## SV⁰ defect in cubic SiC with C at the cap position and Ge at the side and back positions at a strain of (−2, +2, +2)%
r²SCAN hyperfine tensor results
anisotropic hyperfine constant b of ¹³C at C1: 19.2 MHz